Q: What does rev-vdW-DF2 give for CH3C(CH)CH2 adsorbed on Mo(321)?
A: The net adsorbate charge (Bader partitioning of the electron density) is -0.98 e, the Δφ on adsorption at 1.11 nm² per adsorbate is -0.33 eV and the ω_max of the adsorbate (harmonic) is 3017 cm⁻¹.

Task: estimate the DFT (r2SCAN) result for vacancy-assisted diffusion of substitutional Zr on Rh sites in cubic Rh (space group Fm-3m) (path: the lowest for long-range travel) (remark: the same calculation in PBEsol missed its lab check).
Answer: lowest eigenvalue of the saddle-point elastic dipole tensor relative to the orientation-averaged ground state (positive for lattice expansion) -2.6 eV, middle eigenvalue of ΔP = P_saddle − ⟨P_ground state⟩, with ⟨ ⟩ the average over orientations (positive for lattice expansion) 4.3 eV and largest principal value of the saddle-point elastic dipole tensor relative to the orientationally averaged ground-state dipole tensor (positive for lattice expansion) 14.5 eV

Task: estimate the r2SCAN+rVV10 result for monoclinic (P21/c) HfO2 with Gd on 6.25% of cation sites and F on 3.12% of anion sites (no applied stress, one SQS realization with cell contents Hf30Gd2O62F2) (remark: not checked against measurements).
Answer: bulk modulus (Voigt–Reuss–Hill average) 184 GPa and modulus of rigidity (Hill average) 97 GPa

Task: estimate the scalar-relativistic CCSD(T) result for a neutral O atom interacting with a neutral Ne atom in vacuum (lowest-energy state found, with respect to the isolated atoms) (remark: not checked against measurements).
Answer: E_int at R = 2.2 Å 0.142 eV, E_int at R = 2.4 Å 0.049 eV and E_int at R = 2.6 Å 0.013 eV

Q: What does harmonic transition-state theory on r2SCAN+rVV10//rev-vdW-DF2 give for dissociation of adsorbed C2H4 into 2 adsorbed CH2 on the Si-terminated Mo3Si(110) surface (remark: the same calculation in rev-vdW-DF2 missed its lab check on barriers)?
A: The log10 of the forward rate constant in s⁻¹ at 200 °C is 3.2, the log10 of the forward rate constant in s⁻¹ at 300 °C is 4.9, the log10 of the forward rate constant in s⁻¹ at 400 °C is 6.1, the log10 of the reverse reaction rate per site in s⁻¹ at unit coverages and 300 °C is 6.3 and the log10 of the reactive sticking coefficient at 300 °C is -4.5.

Q: What does harmonic transition-state theory on optB88-vdW//rev-vdW-DF2 give for H atom transfer from adsorbed CH3C(CH2)NH2 to the Si-terminated NiSi2(111) surface, leaving CH2C(CH2)NH2* (remark: the same calculation in rev-vdW-DF2 missed its lab check on barriers)?
A: The log10 of the forward rate constant in s⁻¹ at 200 °C is 7.7, the log10 of the forward rate constant in s⁻¹ at 300 °C is 8.5, the log10 of the forward rate constant in s⁻¹ at 400 °C is 9.1, the log10 of the reverse reaction rate per site in s⁻¹ at unit coverages and 300 °C is 6.6 and the log10 of the reactive sticking coefficient at 300 °C is -0.1.

Task: estimate the r2SCAN ΔSCF result for a hydroxyl's O at interstitial H (charge +1) in amorphous oxide of In and Ga in the atomic ratio 1:5 (remark: a learned potential made the glass; some sites include a lasting rearrangement of the glass).
Answer: 1-standard-deviation spread of the O 1s XPS chemical shift over 8 sites 0.23 eV

Q: What does DFT (r2SCAN) give for a free-standing [110] nanowire (d = 0.82 nm) of tetragonal WSi2 (space group I4/mmm) (18 atoms/cell, cell formula W6Si12) (remark: not checked against measurements; partly reconstructed from the ideal cut)?
A: The energy ΔE above the bulk crystalline phase (T = 0 K) is 0.874 eV atom⁻¹ and the surface excess energy based on nominal area at 0 K is 2.15 J/m^2.

Q: What does hybrid DFT (HSE06) give for C on Si's site next to N on O's site in alpha-quartz SiO2 (space group P3221) (charge 0, spin 1/2, about C1 symmetry, nucleus: C with 3 O at 1.39 Å and 1 N at 1.43 Å, part of the defect, 1.43 Å from the atom with the most spin)?
A: The isotropic ¹³C hyperfine coupling constant is -29.2 MHz, the axial component b of the carbon-13 hyperfine tensor (A∥ = a + 2b) is 2.16 MHz, the N↑ − N↓ in the atom's Voronoi cell is -0.007 electrons, the s-orbital spin population in the atom's PAW sphere is -0.004 electrons and the p-projected spin magnetization within the atom's PAW sphere is -0.017 electrons.

Q: What does optB88-vdW//rev-vdW-DF2 give for the surface reaction CoO(CH2CHCH2)_ads → Co(CH2CHCH2)_ads + O_ads on single-crystal Co(0001) (remark: the same calculation in rev-vdW-DF2 missed its lab check)?
A: The forward activation barrier from the adsorbed reactant is 0.36 eV.

Q: What does hybrid DFT (HSE06) give for an O vacancy with added F near the interface of HfO2/SiO2 on Si0.75Ge0.25(001) strained to Si (at a depth of 0.1 Å in a-SiO2 from interface 1, its boundary with the upper Si0.75Ge0.25(001) surface) (remark: one site in one model; not checked against measurements)?
A: The binding energy Eb referenced to an isolated F atom, positive for a bound state, with the defect charge unchanged at 0 is 3.75 eV, the binding energy Eb referenced to an isolated F atom, positive for a bound state, with the defect charge unchanged at -1 is 6.23 eV, the fluorine binding energy referenced to the free atom (Fermi energy at the Si0.75Ge0.25 valence-band maximum, positive if favourable) is 4.46 eV, the energy released on binding a free F atom with the Fermi level in the middle of the Si0.75Ge0.25 band gap is 4.00 eV and the Eb vs. free F atom (EF = Ec of Si0.75Ge0.25, > 0 if bound) is 4.32 eV.

Q: What does RPBE//rev-vdW-DF2 give for the reaction Al(iPr-amd)Cl2* → AlCl2* + iPr-amd* on Al/Co-terminated CoAl(110) (iPr-amd: N,N'-diisopropylacetamidinate) (remark: the program warned about an electronic state; the reactant is unbound in this method, so this means little)?
A: The forward activation barrier from the adsorbed reactant is 0.03 eV.